Computed values

Calculations on scheelite-type lanthanum arsenate with DFT-PBEsol yield a formation energy of -2.46 eV per atom. Experimentally, LaAsO4 (P21/c) has a formation enthalpy of -1556.9 kJ/mol (298 K).

With DFT-r2SCAN, we obtain for InSc2AlSb4 [#160] a formation energy of -0.43 eV per atom.

With DFT-PBEsol, we obtain for ZrPtIn [P-62m] a bulk modulus of 157 GPa.

Calculations on Co2PbGe2 [#164] with DFT-PBEsol (remark: without LO-TO splitting) yield a highest zone-center phonon of 317 cm⁻¹.

Calculations on ZnGe2 [#225] with optB88-vdW yield a formation energy of 0.23 eV per atom.

With DFT-HSE06, we obtain for SrInP [P3m1] a calculated smallest direct gap of 0.932 eV.

Calculations on BeZn2S3 [#156] with DFT-PBEsol yield a volume of 17.5 Å³ per atom.

With DFT (LDA), we obtain for Al4N3P [#6] a formation energy of -1.26 eV per atom.

With PBE0-1/3, we obtain for LiInSnTe3Se [#1] a bulk modulus of 20 GPa.

Calculations on LuY2N3 [#44] with DFT-HSE06 yield a formation energy of -1.57 eV per atom.

With DFT-PBEsol, we obtain for Pt4SiGe [#74] a lowest optical phonon at the zone centre (negative if imaginary) of -52.39 cm⁻¹.

Calculations on magnesium cyanamide [#166] with DFT (LDA) yield a volume of 7.1 Å³ per atom.

Calculations on ScHAt2 [#194] with rVV10 yield a volume of 26.1 Å³ per atom.

With DFT-PBEsol, we obtain for Ga2TaSbO8 [#65] a volume of 10.9 Å³ per atom.

With DFT-r2SCAN, we obtain for Cs2CaMgSb2 [#115] a formation energy of -0.88 eV per atom.

Calculations on FeCo2PdN [#123] with WC yield a magnetic moment of 1.21 μB per atom.

With PBEsol+DMFT, we obtain for ruthenium [#166] a largest lasting moment of a d shell in the paramagnet of 0.109 μB, a largest instantaneous moment of a d shell of 1.588 μB and a mass enhancement of the quasiparticles of 1.189.

With PET-MAD-S 1.6 (machine-learned potential), we obtain for Ge6S5Se [C2/m] a volume of 20.4 Å³ per atom.

With DFT-r2SCAN, we obtain for TiSn3Se8 [P2/m] (remark: doubtful: it includes the strain energy of another functional's geometry) a formation energy of -0.60 eV per atom.

Calculations on RhCuAl2 [#123] with PET-OMAD-S (machine-learned potential) yield a bulk modulus of 153 GPa.

With DFT-r2SCAN, we obtain for cesium hexabromotungstate(V) [#166] (biaxially strained by +3% in the (0001) plane) a lattice constant a of 10.55 Å, a lattice constant c of 9.148 Å, a density of 4.497 g/cm³, a mean distance to the nearest neighbour of 2.651 Å, a shortest distance from W to its first shell of neighbours of 2.495 Å and a longest distance from W to its first shell of neighbours of 2.495 Å.

Calculations on MgSc2ZrN4 [#121] with DFT-HSE06 yield an electron effective mass of 1.50 electron masses.

Calculations on La3YAs4 [#65] (using the La3YSb4 cell parameters) with DFT-HSE06 yield a calculated band gap of 0.31 eV.

With PET-MAD-S 1.6 (machine-learned potential), we obtain for Mg3Rh3Ge [#166] a lowest optical phonon at the zone centre (negative if imaginary) of 29.28 cm⁻¹.